## triclinic SbAsN2O2 [P1]
r2SCAN+D4 results
remark: doubtful: it includes the strain energy of another functional's geometry
mixing enthalpy with respect to Cc SbNO and Cc AsNO: -9.825 meV/atom